First-principles data

At the PBEsol level, Ti$_2$CoSi$_2$ in #127 shows a bulk modulus B$_0$ of 180 GPa. According to PBEsol, Ir$_2$Si in #225 has a bulk modulus B$_0$ of 278 GPa. At the PET-OMAD-S (machine-learned potential) level, LuMoN3 in Ama2 shows a bulk modulus B$_0$ of 117 GPa. At the MACE-MPA-0 (machine-learned potential) level, ordered NiIr$_2$Ga$_{0.5}$Al$_{0.5}$ in #123 shows a bulk modulus B$_0$ of 261 GPa. According to PET-OMat-S (machine-learned potential), SrMgGe$_4$ in #191 has a bulk modulus B$_0$ of 44 GPa. According to PBEsol, Cd$_3$Al$_2$O$_6$ in #160 has a bulk modulus B$_0$ of 140 GPa. According to r2SCAN, ordered In$_4$PbAs$_{0.5}$P$_{1.5}$ in #6 has a bulk modulus B$_0$ of 51 GPa. At the PET-OMat-S (machine-learned potential) level, ordered Cd$_{0.5}$Mg$_{0.5}$Se$_{0.5}$Te$_{0.5}$ in #31 (on the lattice of HgMgSeTe) shows a bulk modulus B$_0$ of 37 GPa. At the EAM (force field) level, Ag$_7$Au$_2$ in #139 shows a bulk modulus B$_0$ of 110 GPa. According to HSE06, NbRuN in #129 has a bulk modulus B$_0$ of 316 GPa. According to PET-OMat-S (machine-learned potential), Ru$_9$Ir in #187 has a bulk modulus B$_0$ of 301 GPa. According to vdW-DF3-opt2, LaRhP in #194 has a bulk modulus B$_0$ of 121 GPa. According to r2SCAN, PbHg$_3$Te$_4$ in #215 has a bulk modulus B$_0$ of 35 GPa. At the PET-OMat-S (machine-learned potential) level, LiNbO3-type zinc metatitanate in #161 shows a bulk modulus B$_0$ of 166 GPa. At the LDA level, PuGa$_3$ in #221 shows a bulk modulus B$_0$ of 97 GPa. At the EAM (force field) level, Ag5Cu2Au in Amm2 (remark: doubtful: it relaxed to a cell whose proportions differ from the given one's by over 8%) shows a bulk modulus B$_0$ of 117 GPa. At the MACE-MPA-0 (machine-learned potential) level, Li$_3$MgO in #221 shows a bulk modulus B$_0$ of 38 GPa. At the GFN1-xTB (tight binding) level, PbGe$_7$ in #115 shows a bulk modulus B$_0$ of 64 GPa. According to PBEsol, Na$_2$CdSiS$_4$ in #121 has a bulk modulus B$_0$ of 41 GPa. According to PET-OMat-S (machine-learned potential), Ti2Ir3CuSi4 in P-4m2 (on the lattice of Zr2Ir3CuSi4) has a bulk modulus B$_0$ of 149 GPa. According to PET-OMat-S (machine-learned potential), Zr$_4$NbC$_4$ in #87 has a bulk modulus B$_0$ of 183 GPa. According to MACE-MPA-0 (machine-learned potential), HfCr$_4$Al$_3$ in #123 has a bulk modulus B$_0$ of 104 GPa. In the lab, Pd (Fm-3m) shows a bulk modulus of 176 GPa (polycrystal). According to r2SCAN, face-centered cubic palladium has a bulk modulus B$_0$ of 187 GPa. According to PBEsol, PdSi in C2/m (on the lattice of NiSi) has a bulk modulus B$_0$ of 446 GPa. At the vdW-DF2 level, Sc4IrCu3 in P4/mmm shows a bulk modulus B$_0$ of 89 GPa. According to BEEF-vdW, ordered Mg$_{0.25}$Hg$_{0.75}$Te in #215 has a bulk modulus B$_0$ of 30 GPa. At the PET-OMat-S (machine-learned potential) level, TiWNi$_2$Si$_2$ in #11 shows a bulk modulus B$_0$ of 206 GPa. According to PET-OMat-S+D3(BJ) (machine-learned potential), ordered Mg$_{0.5}$Zn$_{1.5}$MnSSe$_2$ in #8 has a bulk modulus B$_0$ of 60 GPa. At the PBEsol level, Li$_3$TaO$_4$ (lithium orthotantalate) in #217 shows a bulk modulus B$_0$ of 102 GPa. According to PET-OMat-S (machine-learned potential), InAl5P3Sb3 in P3m1 has a bulk modulus B$_0$ of 56 GPa. At the PBEsol level, RhPtAl$_2$ in #123 shows a bulk modulus B$_0$ of 210 GPa. At the r2SCAN level, WRu2Ni in P4/mmm shows a bulk modulus B$_0$ of 312 GPa.